Q: What does PBEsol ΔSCF on r²SCAN+rVV10 geometries give for a C atom (in CH2; bonded to 2 H, and to C and Si of the surface) of reacted CH2 (turned into C2H5 (with CH3 from the slab, on Si)) on α-cristobalite SiO2(101) with 2.4 OSiMe3 and 2.4 OH per nm² (coverage 0.61 per nm²) (remark: its lab check passed, but had no case like this; one of several forms of this termination; other products may be lower)?
A: The C 1s binding energy (referenced to the vacuum level of the adsorbate-free surface, calibrated to one measured line) is 288.86 eV.